Computed values

With SevenNet-l3i5 (machine-learned potential), we obtain for substitutional Sb on the Ca site in davemaoite (CaSiO₃) (space group Pm-3m, #221) (1 in 8) (remark: doubtful: the cell's symmetry or starting geometry may have kept it from a lower structure) a substitution energy E_sub of 6.8 eV.
With vdW-DF3-opt1, we obtain for BiSb₃O₂S₄ (space group Cm, #8) (remark: doubtful: it includes the strain energy of another functional's geometry) an excess enthalpy over a mechanical mixture of C2/m Bi₂OS₂ and C2/m Sb₂OS₂ of 15.02 meV/atom.
With PET-OMAD-S (machine-learned potential), we obtain for the (001) facet of ScAsSe (space group Pnma, #62) (13.6 Å film) a surface energy σ of 0.9 J/m^2.
With PBEsol, we obtain for substitutional In on the Hg site in HgCu₂I₄ (space group P-42m, #111) (1 in 4) (remark: doubtful) a net spin magnetic moment per cell of 0.481 μB and a largest local spin magnetic moment μ_spin of 0.108 μB.
With r²SCAN, we obtain for GaSF (space group P3m1) (remark: doubtful: it includes the strain energy of another functional's geometry) an E_form of -1.6 eV atom⁻¹.
Calculations on a neutral Ir-on-Ag antisite in AgIrBa₂C (space group P4/mmm, #123) (30-atom cell) with HSE06 yield a density of states N(E) averaged over approximately EF ± 0.4 eV of 0.293 states/eV per atom.
With rVV10, we obtain for a sheet of VTeSe4 (space group C2/m) (1 layer) a density of states N(E) averaged over approximately EF ± 0.2 eV of 0.349 states/eV per atom, a spin polarization P close to the Fermi level of 74.82 % and a largest local spin magnetic moment μ_spin of 1.296 μB.
Calculations on a neutral Ti vacancy defect (next to 2 C and 4 N) in NbTi₂C₂N (space group I4mm, #107) (30-atom cell, from the pure elements) with BEEF-vdW (remark: doubtful: it includes the strain energy of another functional's geometry) yield a formation enthalpy of 4.2 eV.
Calculations on In₂Ir (space group Fm-3m, #225) with PBEsol yield a volume of 21 Å3/atom.
Calculations on the (001) facet of VTiGe (space group P4/nmm, #129) (21.0 Å film) with r2SCAN+D3(BJ) yield a magnetization M of 0.2 μB/atom.
With MS0, we obtain for substitutional Zr on the Hf site (15-fold site) in Pd₄TiHf₂As₄ (space group P1, #1) (1 in 6) (remark: doubtful: it includes the strain energy of another functional's geometry) a substitution energy E_sub of -0.4 eV.
With SevenNet-l3i5 (machine-learned potential), we obtain for La₄B₂O₃N₂ (space group Cm, #8) a modulus of rigidity (Hill average) of 47.42 GPa, a Young's modulus E in the Hill approximation of 126.4 GPa, a maximum phonon frequency at Γ (simulation cell) of 996.7 cm^-1, an excess enthalpy over a mechanical mixture of C2/m La₄B₂N₅ and C2/m La₄B₂O₅ of -68.27 meV/atom, a νH of 0.333 and a longitudinal sound velocity vl (polycrystalline) of 5.287 km/s.